La2RhCu3Sn4 (space group P-4m2), 119Sn Mössbauer spectrum by r2SCAN meta-GGA → mean isomer shift against CaSnO3 or SnO2 1.80 mm/s
InSnF4 (space group P-1), 119Sn Mössbauer spectroscopy by r2SCAN meta-GGA → mean isomer shift against CaSnO3 or SnO2 2.17 mm/s
Sn4AsTe7 (space group P-3m1), 119Sn Mössbauer spectroscopy by r²SCAN+rVV10 → mean isomer shift against CaSnO3 or SnO2 2.70 mm/s
La8Sn5As (space group I-4), 119Sn Mössbauer spectroscopy by r2SCAN meta-GGA → mean isomer shift against CaSnO3 or SnO2 1.92 mm/s
Ca4RhSn8 (space group Pmm2), 119Sn Mössbauer spectroscopy by r2SCAN meta-GGA → mean isomer shift against CaSnO3 or SnO2 2.26 mm/s
Ba2Sn3Bi2 (space group C2/m), 119Sn Mössbauer spectroscopy by r²SCAN+rVV10 → mean isomer shift against CaSnO3 or SnO2 2.55 mm/s
Sn6Te5S (space group C2/m), 119Sn Mössbauer spectrum by r²SCAN+rVV10 → mean isomer shift against CaSnO3 or SnO2 3.54 mm/s
SrZn2Sn2 (space group P4/nmm), 119Sn Mössbauer spectroscopy by r2SCAN meta-GGA → mean isomer shift against CaSnO3 or SnO2 2.02 mm/s
Mg5Pd2Sn4 (space group Pbam), 119Sn Mössbauer spectroscopy by r2SCAN meta-GGA → mean isomer shift against CaSnO3 or SnO2 2.27 mm/s
BiSn4Te7 (space group P-3m1), 119Sn Mössbauer spectroscopy by r²SCAN+rVV10 → mean isomer shift against CaSnO3 or SnO2 2.78 mm/s
Sr3Ca4Sn4 (space group Immm), 119Sn Mössbauer spectroscopy by r2SCAN meta-GGA → mean isomer shift against CaSnO3 or SnO2 1.86 mm/s
Sn4As3Se (space group Cmmm), 119Sn Mössbauer spectroscopy by r²SCAN+rVV10 → mean isomer shift against CaSnO3 or SnO2 2.76 mm/s